Calculated properties

According to HSE06, Pb5Sn2S5Se2 (space group R3m) has a formation energy of -0.52 eV per atom.
At the HSE06 level, Sc2Ru3Al (space group Cmmm, #65) shows a density of states within about 0.2 eV of the Fermi level of 0.505 states/eV per atom, a shear modulus (Hill average) of 76.35 GPa, a Young's modulus (Hill average) of 199.4 GPa, a Poisson's ratio (Hill average) of 0.306, a longitudinal speed of sound in a polycrystal of 5.963 km/s and a transverse speed of sound in a polycrystal of 3.153 km/s.
At the SOGGA11-X level, LaO2 (space group Immm, #71) shows a computed smallest direct gap of 6.713 eV.
At the optB88-vdW level, La4SiSeS2 (space group P2/m) shows a density of states within about 0.2 eV of the Fermi level of 0.379 states/eV per atom.
According to r2SCAN+rVV10, In2ScAlO6 (space group R-3) has a computed smallest direct gap of 3.055 eV.
According to HSE06, CuZn2AlS4 (space group I-4, #82) has a volume of 19.3 Å³ per atom.
At the DD-r2SCANH level, Ga5P4Sb (space group Imm2, #44) (ε_biax = -0.5% in the (100) plane) shows a computed band gap of 1.48 eV.
At the PBEsol level, L12 Mg3In (space group Pm-3m) (remark: without LO-TO splitting) shows a highest zone-center phonon of 241 cm⁻¹.
At the r2SCAN level, Na3TaSe2S2 (space group Fmm2) shows an electron effective mass of 1.10 electron masses.
At the r2SCAN level, MoIr2Zn (space group P4/mmm, #123) shows a volume of 14.2 Å³ per atom.
According to RS-DDH, AlB2N3 (space group Cm, #8) (external pressure of 2.5 GPa) has a computed smallest direct gap of 4.991 eV.
At the HSE06 level, Ba2N2H (space group C2/c, #15) (ε_biax = -1% in the (001) plane) shows a computed band gap of 0.00 eV.